First-principles data

Q: What does PBEsol ΔSCF on HSE06 geometries give for a Si atom (bonded to 3 O at 1.60 to 1.64 Å and 1 Si at 2.42 Å; 1.2 Å from the defect's centre; 1.8 Å into the amorphous SiO2 from the interface) at an O vacancy (charge 0; 0.6 Å into the amorphous SiO2 from the interface) in a stack of SiO2 layer on the (110) surface of silicon (remark: atoms' shifts narrowly missed their lab check; one small model of the interface; the frozen core made Si's shifts 12% too large in test molecules)?
A: The core-level Si 2p binding-energy shift (relative to the same atom without the defect) is -0.68 eV, the initial-state part of the Si 2p shift (relative to the same atom without the defect) is 0.09 eV and the final-state (screening) part of the Si 2p shift (relative to the same atom without the defect) is -0.77 eV.